Q: What does r2SCAN+rVV10 give for Al(NMe2)3 adsorbed on Si(100)-(2×1), with one OH and one H on each dimer, and every OH on the same side of the row (intact molecule, surface coverage 0.85 nm^-2) (remark: at best metastable, as a reacted form is lower in r2SCAN+rVV10)?
A: The shortest bond from adsorbate Al to surface O is 1.93 Å, the shortest hydrogen bond (O-H···N, from the surface's H to the acceptor) is 1.56 Å, the largest change in Al-N bond length on adsorption is 0.086 Å and the largest change in C-N bond length on adsorption is 0.022 Å.

Q: What does r2SCAN+rVV10 give for Al(OEt)3 adsorbed on hydroxylated α-Al2O3(0001), with 15.3 bridging OH per nm² (coverage 0.73 per nm², intact)?
A: The shortest bond from adsorbate Al to surface O is 1.82 Å, the shortest hydrogen bond (O-H···O, from the surface's H to the acceptor) is 1.81 Å and the largest change in Al-O bond length on adsorption is 0.064 Å.

Task: estimate the r2SCAN+rVV10 result for AlMe2Cl adsorbed on α-cristobalite SiO2(101) with 4.9 Si-CH3 per nm² (intact molecule, surface coverage 0.61 nm^-2).
Answer: shortest bond from adsorbate Al to surface O 2.08 Å, largest change in Al-Cl bond length on adsorption 0.040 Å and largest change in Al-C bond length on adsorption 0.023 Å

Task: estimate the rev-vdW-DF2 result for AlMe2Cl adsorbed on Mo(110), with half a layer of O in threefold hollows (2×1) (intact molecule, surface coverage 0.89 nm^-2) (remark: at best metastable, as a reacted form is lower in r2SCAN+rVV10).
Answer: shortest bond from adsorbate Al to surface O 1.85 Å

Q: What does r2SCAN+rVV10 give for AlMe3 adsorbed on GaN(10-10), with one OH on each top Ga and one H on each top N (coverage 1.01 per nm², intact)?
A: The shortest bond from adsorbate Al to surface O is 1.89 Å and the largest change in Al-C bond length on adsorption is 0.053 Å.